Tricarbonyl(2,3-dimethylbutadiene)ruthenium adsorbed on F-terminated TiN(111) (a full F monolayer on the sites of the next N layer) (0.93 nm² supercell) was studied in r²SCAN+rVV10, where its shortest distance from the molecule's H to the surface's F equals 2.34 Å and its net Bader charge of the adsorbed molecule equals 0.02 e.